Computed values

NbW4 (C2/m, monoclinic); RPBE (remark: +2.69 eV and +2.51 eV on other faces); RPBE adsorption energy of C relative to that of O 2.40 eV